Relaxed structures from a DFT study of Mn on Pt's site at the 1/2⟨110⟩ 60° dislocation in Pt (Fm-3m)

They can include metastable forms and reference structures, such as a clean host or a free molecule. Learned potentials proposed many of the starting structures, and made any amorphous part.

The defect in the dipole's cell (MnPt629, net moment 3.7 μB), relaxed in PBEsol with the first 420 atoms held:
630
Lattice="42.2779 0 -0.6929 1.1936 27.1104 0.6847 0 0 8.3149" pbc="T T T"
Pt 19.886 1.14 -0.294
Pt 26.504 3.087 -0.287
Pt 40.86 10.074 -0.264
Pt 42.398 12.442 -0.335
Pt 14.929 1.365 -0.198
Pt 28.166 5.28 -0.194
Pt 23.306 5.441 -0.23
Pt 25.012 7.633 -0.173
Pt 39.349 7.726 -0.17
Pt 31.406 2.979 -0.138
Pt 41.211 3.319 -0.053
Pt 33.006 5.25 -0.098
Pt 37.839 5.403 -0.083
Pt 29.799 7.508 -0.136
Pt 34.577 7.553 -0.115
Pt 39.685 1.034 0.012
Pt 36.293 3.096 -0.031
Pt 6.497 8.136 0.16
Pt 19.104 19.406 0.208
Pt 3.283 10.302 0.276
Pt 1.832 7.935 0.397
Pt 19.376 26.111 0.375
Pt 3.902 3.552 0.641
Pt 0.425 5.613 0.55
Pt 2.385 1.282 0.67
Pt 5.384 5.79 0.67
Pt 7.409 1.505 0.841
Pt 42.799 23.824 0.782
Pt 22.359 1.022 1.047
Pt 17.409 1.259 1.143
Pt 24.053 3.176 1.091
Pt 40.049 12.33 1.115
Pt 41.607 14.702 1.062
Pt 12.444 1.446 1.191
Pt 28.954 3.017 1.151
Pt 19.124 3.394 1.151
Pt 9.064 3.68 1.159
Pt 30.59 5.237 1.244
Pt 25.738 5.352 1.16
Pt 20.866 5.542 1.173
Pt 15.929 5.752 1.247
Pt 27.405 7.556 1.227
Pt 22.625 7.728 1.214
Pt 41.734 7.829 1.162
Pt 38.498 9.97 1.181
Pt 33.849 3.011 1.324
Pt 14.135 3.605 1.255
Pt 35.419 5.313 1.308
Pt 40.266 5.507 1.277
Pt 10.762 5.854 1.346
Pt 32.19 7.507 1.269
Pt 36.963 7.631 1.253
Pt 17.899 7.949 1.26
Pt 13.284 8.148 1.343
Pt 19.616 10.17 1.302
Pt 37.2 0.908 1.405
Pt 42.171 1.156 1.377
Pt 38.747 3.204 1.353
Pt 8.763 8.133 1.436
Pt 14.958 10.408 1.369
Pt 21.236 12.392 1.36
Pt 16.558 12.638 1.411
Pt 2.049 26.11 1.411
Pt 7.009 26.345 1.436
Pt 10.299 10.499 1.458
Pt 11.866 12.784 1.473
Pt 18.149 14.861 1.467
Pt 13.451 15.044 1.499
Pt 8.742 15.061 1.545
Pt 15.062 17.283 1.539
Pt 10.327 17.362 1.539
Pt 7.154 19.589 1.536
Pt 3.893 21.74 1.505
Pt 8.726 21.892 1.52
Pt 5.439 24.047 1.453
Pt 5.625 10.413 1.583
Pt 7.17 12.741 1.56
Pt 4.032 14.919 1.631
Pt 5.595 17.263 1.58
Pt 2.381 19.417 1.591
Pt 16.719 19.502 1.596
Pt 11.931 19.631 1.558
Pt 13.566 21.857 1.617
Pt 10.327 24.161 1.561
Pt 4.186 8.041 1.68
Pt 0.937 10.184 1.742
Pt 2.468 12.557 1.679
Pt 0.869 17.07 1.684
Pt 18.426 21.693 1.653
Pt 20.14 23.853 1.695
Pt 15.229 24.049 1.711
Pt 21.849 25.993 1.715
Pt 11.971 26.372 1.709
Pt 16.908 26.219 1.792
Pt 2.878 5.714 1.933
Pt 1.406 3.435 2.005
Pt 4.893 1.414 2.082
Pt 41.839 25.987 2.124
Pt 6.46 3.672 2.175
Pt 42.273 19.314 2.337
Pt 42.398 12.442 2.437
Pt 19.886 1.14 2.478
Pt 9.943 1.492 2.474
Pt 26.504 3.087 2.484
Pt 21.594 3.28 2.498
Pt 23.306 5.441 2.541
Pt 40.859 10.074 2.507
Pt 14.929 1.365 2.573
Pt 31.406 2.979 2.634
Pt 16.637 3.508 2.587
Pt 28.166 5.28 2.577
Pt 18.411 5.65 2.59
Pt 8.079 5.824 2.644
Pt 29.799 7.508 2.636
Pt 25.012 7.633 2.599
Pt 39.349 7.726 2.602
Pt 20.252 7.835 2.617
Pt 36.293 3.096 2.741
Pt 41.211 3.319 2.719
Pt 11.615 3.668 2.662
Pt 33.006 5.25 2.674
Pt 37.839 5.403 2.688
Pt 13.394 5.828 2.683
Pt 34.577 7.553 2.657
Pt 15.576 8.061 2.684
Pt 21.955 10.049 2.667
Pt 17.285 10.295 2.717
Pt 39.685 1.034 2.783
Pt 11.017 8.177 2.773
Pt 12.629 10.482 2.798
Pt 18.898 12.518 2.77
Pt 14.214 12.732 2.826
Pt 2.986 23.939 2.84
Pt 4.534 26.236 2.789
Pt 6.497 8.136 2.932
Pt 7.97 10.47 2.898
Pt 9.519 12.784 2.899
Pt 15.803 14.967 2.87
Pt 11.096 15.078 2.904
Pt 17.423 17.193 2.923
Pt 7.96 17.331 2.938
Pt 12.695 17.344 2.923
Pt 4.767 19.512 2.939
Pt 9.541 19.634 2.925
Pt 1.466 21.637 2.916
Pt 6.312 21.83 2.886
Pt 11.142 21.902 2.95
Pt 7.883 24.131 2.87
Pt 9.486 26.403 2.935
Pt 3.283 10.302 3.048
Pt 4.817 12.664 3.001
Pt 6.387 15.004 2.968
Pt 3.231 17.173 3.01
Pt 19.104 19.406 2.98
Pt 14.325 19.58 2.967
Pt 15.994 21.783 3.035
Pt 12.779 24.121 3.044
Pt 1.679 14.814 3.077
Pt 17.681 23.958 3.103
Pt 19.376 26.111 3.147
Pt 1.832 7.935 3.169
Pt 14.443 26.308 3.173
Pt 0.425 5.613 3.322
Pt 2.385 1.282 3.441
Pt 3.902 3.552 3.412
Pt 5.385 5.79 3.442
Pt 7.409 1.505 3.613
Pt 42.799 23.824 3.553
Pt 22.359 1.022 3.818
Pt 41.607 14.702 3.833
Pt 17.409 1.259 3.915
Pt 28.954 3.017 3.923
Pt 24.053 3.176 3.863
Pt 19.124 3.394 3.923
Pt 9.064 3.68 3.931
Pt 25.738 5.352 3.931
Pt 20.866 5.543 3.944
Pt 41.734 7.829 3.933
Pt 40.049 12.33 3.886
Pt 12.444 1.446 3.963
Pt 14.135 3.605 4.027
Pt 30.59 5.237 4.016
Pt 40.266 5.507 4.048
Pt 15.929 5.752 4.018
Pt 32.19 7.507 4.04
Pt 27.405 7.556 3.998
Pt 36.963 7.631 4.025
Pt 22.625 7.728 3.986
Pt 17.9 7.949 4.032
Pt 38.498 9.97 3.953
Pt 42.171 1.156 4.149
Pt 33.849 3.011 4.096
Pt 38.747 3.204 4.125
Pt 35.419 5.313 4.079
Pt 10.763 5.854 4.118
Pt 13.284 8.148 4.114
Pt 19.616 10.17 4.074
Pt 14.958 10.408 4.14
Pt 21.236 12.392 4.132
Pt 37.2 0.908 4.177
Pt 8.763 8.133 4.208
Pt 10.299 10.499 4.23
Pt 16.558 12.638 4.183
Pt 11.866 12.784 4.245
Pt 18.149 14.861 4.239
Pt 5.439 24.047 4.225
Pt 2.049 26.11 4.182
Pt 7.009 26.345 4.208
Pt 7.17 12.741 4.331
Pt 13.451 15.044 4.271
Pt 8.742 15.061 4.316
Pt 15.062 17.283 4.311
Pt 10.327 17.362 4.311
Pt 7.153 19.589 4.308
Pt 11.931 19.631 4.33
Pt 3.893 21.74 4.277
Pt 8.726 21.892 4.292
Pt 10.327 24.161 4.332
Pt 5.625 10.413 4.355
Pt 2.468 12.557 4.45
Pt 4.032 14.919 4.403
Pt 5.595 17.263 4.352
Pt 2.381 19.417 4.362
Pt 16.719 19.502 4.367
Pt 18.426 21.693 4.425
Pt 13.566 21.857 4.389
Pt 4.186 8.041 4.452
Pt 0.937 10.184 4.514
Pt 0.869 17.07 4.456
Pt 20.14 23.853 4.467
Pt 15.229 24.049 4.482
Pt 21.849 25.992 4.487
Pt 11.971 26.372 4.48
Pt 16.908 26.219 4.564
Pt 2.878 5.714 4.705
Pt 1.406 3.435 4.777
Pt 4.894 1.414 4.854
Pt 6.46 3.672 4.947
Pt 41.839 25.987 4.895
Pt 42.273 19.314 5.109
Pt 19.886 1.14 5.25
Pt 9.943 1.492 5.246
Pt 42.398 12.442 5.208
Pt 14.929 1.365 5.345
Pt 26.504 3.087 5.256
Pt 21.594 3.28 5.27
Pt 28.166 5.28 5.349
Pt 23.306 5.441 5.313
Pt 40.859 10.074 5.279
Pt 31.406 2.979 5.406
Pt 16.638 3.508 5.359
Pt 11.615 3.668 5.433
Pt 33.006 5.25 5.445
Pt 18.412 5.65 5.362
Pt 8.079 5.824 5.416
Pt 29.799 7.508 5.408
Pt 25.012 7.633 5.37
Pt 34.577 7.553 5.428
Pt 39.349 7.726 5.373
Pt 20.252 7.835 5.389
Pt 21.955 10.049 5.439
Pt 36.293 3.096 5.513
Pt 41.211 3.319 5.491
Pt 37.839 5.403 5.46
Pt 13.394 5.828 5.455
Pt 15.576 8.061 5.456
Pt 11.017 8.177 5.545
Pt 17.285 10.295 5.489
Pt 18.898 12.518 5.542
Pt 39.685 1.034 5.555
Pt 12.629 10.482 5.569
Pt 14.214 12.732 5.597
Pt 15.803 14.967 5.641
Pt 2.986 23.939 5.612
Pt 7.883 24.131 5.642
Pt 4.534 26.236 5.56
Pt 6.497 8.136 5.703
Pt 7.97 10.47 5.67
Pt 9.519 12.784 5.67
Pt 6.387 15.004 5.739
Pt 11.096 15.078 5.675
Pt 17.423 17.193 5.695
Pt 7.96 17.331 5.71
Pt 12.695 17.344 5.695
Pt 4.767 19.512 5.711
Pt 9.541 19.634 5.697
Pt 14.325 19.58 5.739
Pt 1.465 21.637 5.688
Pt 6.312 21.83 5.658
Pt 11.142 21.902 5.722
Pt 9.486 26.403 5.706
Pt 3.283 10.302 5.819
Pt 4.817 12.664 5.772
Pt 1.679 14.814 5.848
Pt 3.231 17.173 5.782
Pt 19.104 19.406 5.751
Pt 15.994 21.783 5.807
Pt 12.779 24.121 5.815
Pt 1.832 7.935 5.94
Pt 17.68 23.958 5.875
Pt 19.376 26.111 5.919
Pt 14.443 26.308 5.944
Pt 0.425 5.613 6.093
Pt 2.385 1.282 6.213
Pt 3.902 3.552 6.184
Pt 5.385 5.79 6.213
Pt 42.799 23.824 6.325
Pt 7.409 1.505 6.384
Pt 22.359 1.022 6.59
Pt 24.053 3.176 6.634
Pt 41.607 14.702 6.605
Pt 17.409 1.259 6.687
Pt 12.444 1.446 6.735
Pt 28.954 3.017 6.695
Pt 19.124 3.394 6.695
Pt 9.064 3.68 6.702
Pt 25.738 5.352 6.703
Pt 20.866 5.543 6.716
Pt 41.734 7.829 6.705
Pt 38.498 9.97 6.725
Pt 40.049 12.33 6.658
Pt 14.135 3.605 6.798
Pt 30.59 5.237 6.788
Pt 40.266 5.507 6.82
Pt 15.929 5.752 6.79
Pt 32.19 7.507 6.812
Pt 27.405 7.556 6.77
Pt 36.963 7.631 6.797
Pt 22.625 7.728 6.758
Pt 17.9 7.949 6.803
Pt 19.616 10.17 6.846
Pt 37.2 0.908 6.948
Pt 42.171 1.156 6.921
Pt 33.849 3.011 6.867
Pt 38.747 3.204 6.897
Pt 35.419 5.313 6.851
Pt 10.762 5.854 6.889
Pt 13.284 8.148 6.886
Pt 14.958 10.408 6.912
Pt 21.236 12.392 6.904
Pt 8.763 8.133 6.98
Pt 10.299 10.499 7.002
Pt 16.558 12.638 6.954
Pt 11.866 12.784 7.017
Pt 18.149 14.861 7.011
Pt 13.451 15.044 7.042
Pt 3.893 21.74 7.048
Pt 5.439 24.047 6.996
Pt 2.049 26.11 6.954
Pt 7.009 26.345 6.979
Pt 5.625 10.413 7.126
Pt 7.17 12.741 7.103
Pt 8.742 15.061 7.088
Pt 5.595 17.263 7.123
Pt 15.062 17.283 7.083
Pt 10.327 17.362 7.083
Pt 2.381 19.417 7.134
Pt 16.719 19.502 7.139
Pt 7.153 19.589 7.08
Pt 11.931 19.631 7.101
Pt 8.726 21.892 7.063
Pt 10.327 24.161 7.104
Pt 4.186 8.041 7.224
Pt 2.468 12.557 7.222
Pt 4.032 14.919 7.174
Pt 0.869 17.07 7.227
Pt 18.426 21.693 7.196
Pt 13.566 21.857 7.16
Pt 20.14 23.853 7.239
Pt 0.937 10.184 7.286
Pt 15.229 24.049 7.254
Pt 21.849 25.992 7.259
Pt 16.908 26.219 7.336
Pt 11.971 26.372 7.252
Pt 1.406 3.435 7.549
Pt 2.878 5.714 7.477
Pt 4.893 1.414 7.625
Pt 6.46 3.672 7.718
Pt 41.839 25.987 7.667
Pt 42.273 19.314 7.88
Pt 9.943 1.492 8.018
Pt 21.594 3.28 8.042
Pt 16.637 3.508 8.131
Pt 18.411 5.65 8.134
Pt 11.615 3.668 8.205
Pt 8.079 5.824 8.187
Pt 13.393 5.828 8.227
Pt 20.252 7.835 8.16
Pt 15.576 8.061 8.227
Pt 21.955 10.049 8.211
Pt 11.017 8.177 8.317
Pt 17.285 10.295 8.261
Pt 12.629 10.482 8.341
Pt 18.898 12.518 8.314
Pt 4.533 26.236 8.332
Pt 7.97 10.47 8.442
Pt 14.214 12.732 8.369
Pt 9.519 12.784 8.442
Pt 15.803 14.967 8.413
Pt 11.096 15.078 8.447
Pt 6.312 21.83 8.429
Pt 2.986 23.939 8.384
Pt 7.883 24.131 8.414
Pt 4.817 12.664 8.544
Pt 6.387 15.004 8.511
Pt 17.423 17.193 8.467
Pt 7.96 17.331 8.482
Pt 12.695 17.344 8.467
Pt 4.767 19.512 8.483
Pt 9.541 19.634 8.468
Pt 14.325 19.58 8.511
Pt 1.465 21.637 8.46
Pt 11.142 21.902 8.493
Pt 9.485 26.403 8.478
Pt 1.679 14.814 8.62
Pt 3.231 17.173 8.554
Pt 15.994 21.783 8.578
Pt 17.68 23.958 8.647
Pt 12.779 24.121 8.587
Pt 14.443 26.308 8.716
Pt 24.828 0.913 -0.367
Pt 29.763 0.765 -0.28
Pt 39.258 14.589 -0.259
Pt 36.134 9.882 -0.16
Pt 37.696 12.228 -0.211
Pt 31.403 9.783 -0.119
Pt 26.669 9.851 -0.117
Pt 28.281 12.099 -0.077
Pt 32.986 12.089 -0.125
Pt 29.864 14.378 -0.052
Pt 34.554 14.409 -0.138
Pt 34.725 0.8 -0.012
Pt 23.578 12.271 -0.045
Pt 25.17 14.495 0.01
Pt 31.418 16.688 -0.05
Pt 20.491 14.74 0.061
Pt 26.769 16.727 0.051
Pt 22.11 16.963 0.119
Pt 28.453 18.98 0.055
Pt 31.061 21.251 0.065
Pt 23.826 19.186 0.16
Pt 25.83 21.379 0.169
Pt 20.87 21.593 0.249
Pt 27.62 23.519 0.161
Pt 29.298 25.683 0.239
Pt 32.69 23.468 0.28
Pt 22.616 23.739 0.268
Pt 24.33 25.873 0.277
Pt 34.331 25.644 0.588
Pt 36.346 21.348 0.761
Pt 37.831 23.59 0.782
Pt 39.349 25.862 0.753
Pt 41.306 21.53 0.871
Pt 27.292 0.823 1.028
Pt 39.892 19.209 1.015
Pt 38.44 16.846 1.139
Pt 35.34 12.141 1.224
Pt 36.907 14.484 1.192
Pt 35.205 19.008 1.247
Pt 32.245 0.738 1.262
Pt 29.036 9.796 1.27
Pt 33.769 9.811 1.253
Pt 24.306 9.94 1.271
Pt 30.633 12.067 1.288
Pt 25.927 12.166 1.323
Pt 32.208 14.356 1.297
Pt 33.744 16.68 1.291
Pt 27.515 14.404 1.367
Pt 22.829 14.614 1.422
Pt 29.092 16.656 1.397
Pt 30.685 18.952 1.389
Pt 24.439 16.838 1.475
Pt 19.772 17.083 1.526
Pt 26.14 19.07 1.512
Pt 28.359 21.292 1.497
Pt 30.123 23.455 1.538
Pt 21.474 19.299 1.577
Pt 33.657 21.311 1.579
Pt 23.324 21.484 1.602
Pt 25.104 23.621 1.6
Pt 26.81 25.762 1.621
Pt 31.788 25.643 1.731
Pt 35.27 23.47 2.026
Pt 36.838 25.729 2.113
Pt 40.325 23.708 2.188
Pt 38.852 21.429 2.259
Pt 24.828 0.912 2.404
Pt 40.789 16.961 2.446
Pt 29.76 0.763 2.492
Pt 39.258 14.589 2.512
Pt 37.532 19.103 2.493
Pt 36.134 9.881 2.612
Pt 32.988 12.073 2.648
Pt 37.695 12.227 2.561
Pt 34.553 14.405 2.633
Pt 36.092 16.735 2.606
Pt 31.402 9.777 2.654
Pt 26.668 9.853 2.654
Pt 28.28 12.095 2.695
Pt 23.579 12.271 2.726
Pt 29.863 14.357 2.721
Pt 31.42 16.644 2.737
Pt 34.721 0.797 2.758
Pt 25.169 14.495 2.782
Pt 20.49 14.739 2.832
Pt 26.763 16.726 2.826
Pt 28.439 18.978 2.843
Pt 32.927 19.005 2.759
Pt 30.973 21.257 2.842
Pt 22.109 16.961 2.891
Pt 23.818 19.184 2.935
Pt 25.805 21.379 2.943
Pt 27.604 23.515 2.935
Pt 20.865 21.592 3.021
Pt 22.613 23.738 3.041
Pt 29.289 25.682 3.014
Pt 24.328 25.872 3.048
Pt 32.659 23.449 3.054
Pt 34.317 25.635 3.357
Pt 36.348 21.347 3.531
Pt 39.347 25.862 3.523
Pt 41.306 21.529 3.641
Pt 37.83 23.59 3.553
Pt 27.291 0.823 3.8
Pt 39.89 19.208 3.785
Pt 38.439 16.845 3.911
Pt 32.244 0.737 4.033
Pt 29.036 9.796 4.043
Pt 33.769 9.811 4.027
Pt 24.306 9.941 4.042
Pt 35.34 12.142 3.997
Pt 36.907 14.484 3.962
Pt 35.213 19.004 4.017
Pt 30.633 12.066 4.062
Pt 25.927 12.167 4.096
Pt 27.515 14.406 4.14
Pt 32.209 14.358 4.065
Pt 33.744 16.682 4.071
Pt 22.83 14.615 4.195
Pt 29.094 16.659 4.169
Pt 24.441 16.84 4.25
Pt 30.681 18.956 4.215
Pt 19.772 17.083 4.298
Pt 26.148 19.072 4.278
Pt 21.475 19.3 4.349
Pt 28.356 21.289 4.278
Pt 33.681 21.311 4.345
Pt 30.117 23.448 4.317
Pt 23.325 21.485 4.376
Pt 25.104 23.62 4.375
Pt 26.81 25.762 4.395
Pt 31.786 25.64 4.501
Pt 35.281 23.476 4.796
Pt 36.843 25.732 4.883
Pt 38.855 21.427 5.03
Pt 40.327 23.708 4.958
Pt 24.828 0.913 5.176
Pt 40.789 16.96 5.217
Pt 29.761 0.764 5.262
Pt 37.696 12.228 5.333
Pt 39.258 14.589 5.284
Pt 37.532 19.104 5.267
Pt 31.403 9.782 5.426
Pt 26.669 9.852 5.425
Pt 36.134 9.882 5.384
Pt 32.985 12.088 5.421
Pt 34.553 14.409 5.404
Pt 36.096 16.738 5.377
Pt 34.726 0.8 5.529
Pt 28.281 12.099 5.466
Pt 23.577 12.271 5.497
Pt 29.864 14.375 5.494
Pt 31.418 16.683 5.524
Pt 25.17 14.496 5.554
Pt 20.491 14.74 5.604
Pt 26.773 16.729 5.6
Pt 28.466 18.986 5.644
Pt 32.902 19.023 5.561
Pt 31.074 21.247 5.617
Pt 22.111 16.964 5.663
Pt 23.828 19.187 5.707
Pt 25.832 21.381 5.719
Pt 27.618 23.518 5.711
Pt 20.87 21.593 5.794
Pt 32.692 23.466 5.825
Pt 22.616 23.739 5.813
Pt 29.297 25.68 5.787
Pt 24.33 25.873 5.82
Pt 34.332 25.646 6.129
Pt 36.358 21.348 6.303
Pt 37.838 23.592 6.324
Pt 39.351 25.863 6.295
Pt 41.306 21.529 6.413
Pt 27.293 0.825 6.571
Pt 39.892 19.208 6.558
Pt 36.907 14.485 6.734
Pt 38.44 16.846 6.683
Pt 32.249 0.741 6.805
Pt 29.036 9.798 6.814
Pt 33.768 9.815 6.798
Pt 24.306 9.94 6.814
Pt 30.633 12.077 6.833
Pt 35.34 12.144 6.768
Pt 32.205 14.383 6.839
Pt 33.755 16.685 6.837
Pt 35.205 19.01 6.79
Pt 25.924 12.161 6.867
Pt 27.512 14.4 6.911
Pt 29.107 16.688 6.942
Pt 22.829 14.614 6.966
Pt 24.441 16.839 7.019
Mn 30.671 18.98 6.959
Pt 28.431 21.306 7.046
Pt 19.772 17.084 7.069
Pt 26.154 19.072 7.051
Pt 21.476 19.301 7.12
Pt 33.693 21.323 7.122
Pt 23.336 21.487 7.146
Pt 30.158 23.453 7.085
Pt 25.112 23.623 7.146
Pt 26.814 25.765 7.166
Pt 31.798 25.648 7.273
Pt 35.291 23.48 7.568
Pt 40.327 23.707 7.731
Pt 36.848 25.734 7.655
Pt 38.854 21.427 7.803
Pt 40.789 16.96 7.989
Pt 37.529 19.106 8.038
Pt 36.097 16.739 8.151
Pt 32.897 19.018 8.267
